B in an interstitial position (B(i)) in monoclinic hafnium oxide (charge 0, spin 1/2, about C1 symmetry, nucleus: O with 1 B at 1.50 Å and 3 Hf at 2.11 to 2.35 Å, 1.5 Å from the atom with the most spin) was studied in HSE (remark: this charge is never the stable one), where its principal component of A(¹⁷O) with the smallest absolute value equals -15.1 MHz, its principal component of A(¹⁷O) with the second-largest magnitude equals -15.9 MHz, its principal component of A(¹⁷O) with the largest absolute value equals -46.0 MHz and its core correction A1c to the ¹⁷O Fermi-contact hyperfine coupling equals 6.52 MHz.